Computed values

Formula; Symmetry; Theory; Shear modulus [GPa]; Young's modulus of elasticity [GPa]
AgZnBeAlTe4; I-4; r2SCAN+rVV10; 24; 62